First-principles data

Q: What does rev-vdW-DF2 give for AlH(CH3) adsorbed on Al-terminated RuAl(100) precovered with 1.9 chd per nm² (1.61 nm² cell, chd: 1,3-cyclohexadiene) (remark: this method missed its lab check on clean surfaces; the clean surface's cell may differ in width)?
A: The change in adsorption energy from the clean surface (positive if weaker) is -0.12 eV.

Q: What does optB86b-vdW on r2SCAN geometries give for Pd diffusing by the vacancy mechanism in RuTi [#221] (Ti-site substitutional–vacancy pair, vacancy also on the Ti site) (remark: the same calculation in r2SCAN missed its lab check; may not be converged with the cell's size; an upper bound)?
A: The activation energy of diffusion at a fixed vacancy concentration is 2.97 eV.

Q: What does TASK give for missing O atom near the interface of amorphous ZrO₂ with amorphous SiO₂ (5.7 Å deep in the a-ZrO₂ layer measured from interface 2, bonded to 3 Zr) (remark: one site in one model; a lower structure may be missing; the same calculation in HSE06 missed its lab check)?
A: The transition level above valence band of amorphous ZrO2 (+2/+1) is 3.07 eV.

Task: estimate the HSE06-D3(BJ)//r2SCAN+rVV10 result for the reaction NH2(g) + H* → NH3(g) (abstraction by a radical) at a surface N adatom on InN(0001)-2×2, N adatom structure, H-covered (surface cell area 1.30 nm²) (remark: not checked against measurements).
Answer: reaction energy (from the separated reactants to the separated products) 0.00 eV, reaction energy (from the separated reactants to the adsorbed products, before desorption) -0.95 eV and desorption energy of the gaseous product 0.96 eV